Calculated properties

Formula & System & Theory & Remark & Gibbs free energy of activation ΔG‡ at 25 °C for the greatest climb from the reactants or any previously reached minimum [kJ mol⁻¹] & per-bond log10 TST rate (rate in s⁻¹) in water alone at T = 25 °C \\
\hline
the aqueous cleavage of the Ta-O bond of TaO(OH)2-OTaO(OH)2 (a cluster model of Ta2O5) by water & 4 further explicit waters, in pure water, hydrolysis & LC-ωPBE-D3(BJ)/SMD//B3LYP-D4 & this method missed its lab check; the metal has fewer neighbors than in many solids, so may react far more easily than its film; the metal may hold too few waters; ωB97M-V's barriers on metals are below measured ones; forms with a further bridge, which can be much lower, were left out & 65.9 & 1.2 \\